Computed values

Task: estimate the PBEsol result for Al₆GaBN₈ (F4̄3m, #216).
Answer: ε(0) 9.9